Computed values

HSE03 predicts that CaHfIrAl (F-43m) has a calculated VBM–CBM gap of 1.48 eV.

HSE gives ordered CaTe0.6S0.2Se0.2 (Cm) (in the Sr5Te3SSe lattice) (remark: without LO-TO splitting) a top zone-centre optical mode of 204 1/cm.

HSE gives HfSn2 (I4/mcm) (remark: without LO-TO splitting) a top zone-centre optical mode of 203 1/cm.

r²SCAN gives CaB2Se4 (Cccm) a conduction-band effective mass of 0.49 m_0.

BEEF-vdW gives ordered MnGe0.5Si0.5As2 (I-4) (remark: not the ground state) a net magnetization of 1.21 μB/atom.

MACE-MPA-0 (machine-learned potential) gives Z-phase TaCrN (P4/nmm) (under biaxial strain of +1% in the (100) plane, other dimensions fixed) an elastic strain energy of 3.945 meV/atom and a mean in-plane stress σ∥ (positive = tensile) of 5.565 GPa.

LDA gives NaMoIn2F6 (Fm-3m) a largest local magnetic moment (spin contribution) of 2.875 μB.

GGA-PBEsol gives K2TeBr4I2 (I4/m) a hole effective mass (harmonic mean over directions) of 1.036 m_0, a G_VRH of 5.30 GPa, a Young's modulus E in the Hill approximation of 13.76 GPa, a stiffness matrix element C11 of 16.65 GPa and a stiffness matrix element C12 of 5.10 GPa.